We ran rev-vdW-DF2//r²SCAN+rVV10 on a neutral S atom on Ge's site in H-covered Ge(111) (A = 1.25 nm² per surface cell) (remark: r2SCAN+rVV10 missed its lab check; includes a rearrangement of the surface) and found that its segregation energy from the eighth atomic layer to the second atomic layer (negative if favourable) is -0.55 eV, its segregation energy from the eighth atomic layer to the third atomic layer (negative if favourable) is -0.01 eV and its segregation energy from the eighth atomic layer to the fourth atomic layer (negative if favourable) is 0.01 eV.